DFT results

Calculations on the gas-phase reaction AsH2(OMe) → AsH3 + HCHO with r²SCAN-D4//PBE0-D3(BJ) (remark: not checked against measurements) yield a ΔH‡ (298 K), one step of 277.9 kJ mol⁻¹.